{"formula": "AlN:Mg,Ti (16.7 and 16.7 cat%, respectively), layered hexagonal structure with the layers fixed flat", "case": "clamped to the wurtzite phase's (0001) plane at +2% biaxial strain, one quasi-random Al32Mg8Ti8N48 cell", "xc": "DFT-r2SCAN", "remark": "the same calculation in HSE06 missed its lab check", "calculated bandgap energy (counting any defect levels) [eV]": 0.67}
{"formula": "wurtzite GaN with Mg on 8.33% of the cation sites and Ge on 8.33% of the cation sites", "case": "stress-free, one quasi-random Ga40Mg4Ge4N48 cell, lowest unconstrained path found for polarization reversal in 48 formula units", "xc": "HSE06 on r2SCAN+rVV10 geometries", "calculated bandgap energy (at the transition state) [eV]": 2.80}
{"formula": "perovskite-type CaTiO3 co-doped on the Ti sublattice with 1 Zn and 2 Nb per 8 formula units", "case": "lowest arrangement found, stress-free, space group P1", "xc": "DD-PBE0 on r2SCAN+rVV10 geometries", "remark": "not checked against measurements", "calculated bandgap energy [eV]": 3.29}
{"formula": "HfO2 (polar orthorhombic, No. 29) doped with Ba and Nb on 6.25% and 12.5% of the cation sites respectively", "case": "stress-free, one quasi-random Hf26Nb4Ba2O64 cell, uniform polarization reversal with the polar and spacer layers swapping roles", "xc": "HSE06 on r2SCAN+rVV10 geometries", "calculated bandgap energy (at the transition state) [eV]": 4.19}
{"formula": "bilayer GaSe-type In2SSe, AbbA BccB stacking, top layer flipped relative to the bottom one so that Se faces Se, top layer Se-In-In-S from the bottom", "case": "sites lettered from the bottom, anions in capitals", "xc": "HSE06 on r2SCAN+rVV10 geometries", "remark": "not checked against measurements", "calculated bandgap energy [eV]": 2.03}
{"formula": "polar orthorhombic (Pca21) Hf0.5Zr0.5O2 with Mg on 6.25% of the cation sites and Ta on 12.5% of the cation sites", "case": "stress-free, one quasi-random Hf13Zr13Ta4Mg2O64 cell", "xc": "DFT-HSE06", "remark": "not checked against measurements", "calculated bandgap energy (counting any defect levels) [eV]": 5.16}
{"formula": "AlN (wurtzite), Li content 2.08% and Si content 4.17% of cation sites", "case": "stress-free, one quasi-random Al45Si2LiN48 cell", "xc": "HSE06 on r2SCAN+rVV10 geometries", "remark": "this method missed its lab check", "calculated bandgap energy (counting any defect levels) [eV]": 4.78}
{"formula": "polar orthorhombic (Pca21) HfO2 with Sr on 3.12% of the cation sites, compensating vacancies on 1.56% of the O sites and uncompensated vacancies on 3.12% of the O sites", "case": "stress-free, one quasi-random Hf31SrO61 cell", "xc": "r2SCAN+rVV10", "remark": "not checked against measurements", "calculated bandgap energy (counting any defect levels) [eV]": 1.80}
{"formula": "P21/c polymorph of HfO2 with an overall cation-site La occupancy of 12.5%, a compensating O-site vacancy fraction of 3.12% and the dopants ordered to fill contiguous cation planes one at a time, perpendicular to the polar polymorph's c axis", "case": "stress-free, Hf28La4O62 cell", "xc": "DFT-HSE06", "remark": "not checked against measurements", "calculated bandgap energy (counting any defect levels) [eV]": 5.66}
{"formula": "t-Hf0.5Zr0.5O2 (space group P42/nmc) co-doped with 6.25% Al and 3.12% Ti on cation sites plus 1.56% compensating V_O per O site", "case": "stress-free, one quasi-random Zr15Hf14Al2TiO63 cell", "xc": "HSE06 on r2SCAN+rVV10 geometries", "remark": "not checked against measurements; the tetragonal cell is distorted, and is tetragonal only on average", "calculated bandgap energy (counting any defect levels) [eV]": 4.87}
{"formula": "polar orthorhombic (Pca21) Hf0.5Zr0.5O2 with Gd on 12.5% of the cation sites and compensating vacancies on 3.12% of the O sites", "case": "(111) film at 0% biaxial strain, one quasi-random Hf14Zr14Gd4O62 cell, uniform polarization reversal with oxygen crossing the cation planes, through Pbcm", "xc": "HSE06 on r2SCAN+rVV10 geometries", "remark": "4f levels left out", "calculated bandgap energy (at the transition state) [eV]": 4.86}
{"formula": "wurtzite AlN with Zn on 8.33% of the cation sites and Hf on 8.33% of the cation sites", "case": "(0001) film at +1% biaxial strain, one quasi-random Al40Zn4Hf4N48 cell, uniform polarization reversal through the layered hexagonal structure", "xc": "HSE06 on r2SCAN+rVV10 geometries", "calculated bandgap energy (at the transition state) [eV]": 3.28}
{"formula": "antipolar orthorhombic (Pbca) HfO2 with Sc on 12.5% of the cation sites and compensating vacancies on 3.12% of the O sites", "case": "clamped to the polar phase's (111) plane at +2% biaxial strain, in its own lowest orientation, one quasi-random Hf28Sc4O62 cell", "xc": "DFT (LDA)", "remark": "not checked against measurements", "calculated bandgap energy (counting any defect levels) [eV]": 3.75}
{"formula": "scandium and molybdenum co-doped tetragonal-phase HfO2 (P42/nmc), at 12.5% and 6.25% of cation sites, respectively", "case": "stress-free, one quasi-random Hf26Sc4Mo2O64 cell", "xc": "DFT-HSE06", "remark": "not checked against measurements; the tetragonal cell is distorted, and is tetragonal only on average", "calculated bandgap energy (counting any defect levels) [eV]": 3.80}
{"formula": "(001)-oriented anatase TiO2/HfO2 superlattice", "case": "5 and 1 cation planes in turn, stress-free, space group C2", "xc": "HSE06 on r2SCAN+rVV10 geometries", "remark": "not checked against measurements", "calculated bandgap energy [eV]": 3.60}
{"formula": "polar orthorhombic (Pca21) HfO2 with Y on 6.25% of the cation sites and compensating vacancies on 1.56% of the O sites", "case": "clamped to the polar phase's (001) plane at -2% biaxial strain, in its own lowest orientation, one quasi-random Hf30Y2O63 cell", "xc": "HSE06 on r2SCAN+rVV10 geometries", "remark": "not checked against measurements", "calculated bandgap energy (counting any defect levels) [eV]": 4.98}
{"formula": "planar-constrained hexagonal h-ZnO doped with Y on 12.5% of cation sites and charge-balanced by 6.25% cation vacancies", "case": "stress-free, one quasi-random Zn39Y6O48 cell", "xc": "DFT (LDA)", "remark": "the same calculation in HSE06 missed its lab check", "calculated bandgap energy (counting any defect levels) [eV]": 1.19}
{"formula": "layered hexagonal (held flat) GaN with Zn on 16.7% of the cation sites and Hf on 16.7% of the cation sites", "case": "clamped to the wurtzite phase's (0001) plane at -2% biaxial strain, one quasi-random Ga32Zn8Hf8N48 cell", "xc": "DFT-PBEsol", "remark": "the same calculation in HSE06 missed its lab check", "calculated bandgap energy (counting any defect levels) [eV]": 1.33}
{"formula": "tin-doped HfO2 in the polar Pca2_1 phase, Sn on 6.25% of cation sites", "case": "(111) film at +2% biaxial strain, one quasi-random Hf30Sn2O64 cell, uniform polarization reversal through the tetragonal structure", "xc": "HSE06 on r2SCAN+rVV10 geometries", "remark": "the tetragonal structure is distorted", "calculated bandgap energy (at the transition state) [eV]": 5.78}
{"formula": "2 Ti_Mg + 4 Li_Mg in 16-formula-unit rock-salt MgO", "case": "lowest arrangement found, stress-free, space group C2/m", "xc": "HSE06 on r2SCAN+rVV10 geometries", "remark": "not checked against measurements", "calculated bandgap energy [eV]": 4.94}
{"formula": "GaN:Li,Hf (8.33 and 16.7 cat%, respectively), layered hexagonal structure with the layers fixed flat", "case": "stress-free, one quasi-random Ga36Hf8Li4N48 cell", "xc": "HSE06 on r2SCAN+rVV10 geometries", "remark": "this method missed its lab check", "calculated bandgap energy (counting any defect levels) [eV]": 2.10}
{"formula": "wurtzite BeO with Zn on 4.17% of the cation sites", "case": "stress-free, one quasi-random Be46Zn2O48 cell, lowest unconstrained path found for polarization reversal in 48 formula units", "xc": "HSE06 on r2SCAN+rVV10 geometries", "calculated bandgap energy (at the transition state) [eV]": 8.28}
{"formula": "P21/c ZrO2 with C substituting on 3.12% of anion sites, charge-balanced by O vacancies at 3.12% site concentration", "case": "stress-free, Zr32C2O60 cell", "xc": "DFT (LDA)", "remark": "not checked against measurements", "calculated bandgap energy (counting any defect levels) [eV]": 2.26}
{"formula": "polar orthorhombic (Pca21) ZrO2 with Mg on 6.25% of the cation sites and compensating vacancies on 3.12% of the O sites", "case": "clamped to the polar phase's (001) plane at +2% biaxial strain, in its own lowest orientation, one quasi-random Zr30Mg2O62 cell", "xc": "r2SCAN+rVV10", "remark": "not checked against measurements", "calculated bandgap energy (counting any defect levels) [eV]": 4.13}